r²SCAN + SOC run on NiRh₄CuAl₂ (P4/mmm, no. 123) finished: Rh orbital moment for magnetization along the c axis = 0.020 Bohr magnetons, Rh orbital moment for magnetization along the a axis = 0.021 Bohr magnetons
HSE06 + SOC run on yttrium oxycyanamide (P6₃/mmc, no. 194), p-type carriers finished: thermopower at 900 K for a doping level of 1e+18 cm⁻³ = 830 μV K⁻¹, thermopower at 900 K for a doping level of 1e+19 cm⁻³ = 632 μV K⁻¹, thermopower at 900 K for a doping level of 1e+20 cm⁻³ = 434 μV K⁻¹, thermopower at 900 K for a doping level of 1e+21 cm⁻³ = 236 μV K⁻¹
r²SCAN+rVV10 run on RbPdAuCl₆ (Cm, no. 8) finished: Au quadrupolar coupling constant CQ (absolute value) = 64.0 MHz, frequency of the uppermost Au NQR line = 34.5 MHz
r²SCAN+U shifted to the HSE06 gap run on CrV₅(PO₄)₆ (P1, no. 1) finished: 589 nm absorption coefficient due to k-conserving transitions = 13 per μm
r²SCAN run on Ba₂PdPt₃ (R3̄m, no. 166) finished: principal component of the electric field gradient at the platinum site = -30.5 ×10²¹ V/m², η of the EFG at Pt = 0.02
r²SCAN run on SrIn₂N₂ (P6₃/mmc, no. 194) finished: effective mass of the hole polaron = 0.47 m_0
r²SCAN+rVV10 run on HgCdS₂ (P3m1, no. 156) finished: principal component of the electric field gradient at the mercury site = -0.23 ×10²¹ V/m², η of the EFG at Hg = 0.00, Hg quadrupolar coupling constant CQ (absolute value) = 2.17 MHz, frequency of the uppermost Hg NQR line = 1.08 MHz
r²SCAN run on SrMgAu (Pnma, no. 62) finished: principal component of the electric field gradient at the gold site = 17.6 ×10²¹ V/m², η of the EFG at Au = 0.89, Au quadrupolar coupling constant CQ (absolute value) = 233 MHz, frequency of the uppermost Au NQR line = 131 MHz
r²SCAN run on Zr₂Ni₂IrPtAl₂ (P4̄m2, no. 115), Mössbauer signal from 193Ir nuclei finished: nuclear quadrupole splitting of Ir = 0.12 mm/s, principal component of the electric field gradient at the iridium site = 0.71 ×10²¹ V/m², η of the EFG at Ir = 0.77
r²SCAN run on Sr2IrPt3As4 (P-4m2), 193Ir Mössbauer spectrum finished: nuclear quadrupole splitting of Ir = -1.25 mm/s, principal component of the electric field gradient at the iridium site = -8.07 ×10²¹ V/m², η of the EFG at Ir = 0.00
r²SCAN run on cesium nickel ferrocyanide (Fm3̄m, no. 225), at a temperature of 300 K finished: phononic part of the thermal conductivity = 2.2 W/m-K, lattice contribution to thermal conductivity in the isotopically pure limit = 2.2 W/m-K, phonon thermal conductivity κph in grains of size 100 nm = 2.1 W/m-K, lattice thermal diffusivity = 1.3 mm²/s, heat-capacity-weighted relative anharmonic linewidth (% of phonon frequency) = 2.9
r²SCAN+U run on LiMn2F7 (C2/c) finished: nearest-neighbour Mn–F distance = 1.83 Å, nearest-neighbour Li–F distance = 2.03 Å
r²SCAN run on Ba₆PdCu (P3̄1c, no. 163) finished: Pd quadrupolar coupling constant CQ (absolute value) = 5.85 MHz, frequency of the uppermost Pd NQR line = 1.76 MHz, principal component of the electric field gradient at the copper site = 0.31 ×10²¹ V/m², η of the EFG at Cu = 0.00, Cu quadrupolar coupling constant CQ (absolute value) = 1.67 MHz, frequency of the uppermost Cu NQR line = 0.837 MHz
r²SCAN+rVV10 run on PaSe₄Br₆ (P1̄, no. 2) finished: convex hull distance ΔE_hull = 10 meV atom⁻¹, cohesive energy (E_coh) = 3.27 eV per atom, crystal density = 4.62 g/cm³, formation energy with SOC = -0.866 eV per atom
r²SCAN run on CaAuInAl (Cmc2₁, no. 36) finished: Au quadrupolar coupling constant CQ (absolute value) = 91.4 MHz, frequency of the uppermost Au NQR line = 52.0 MHz
GW (G0W0 from r²SCAN) run on Cu₂Al₂SeS₃ (C2, no. 5) finished: calculated smallest direct band-gap energy Eg,dir = 3.03 eV, calculated energy gap including spin-orbit interaction = 3.02 eV, calculated direct gap Eg,dir with spin-orbit coupling included = 3.02 eV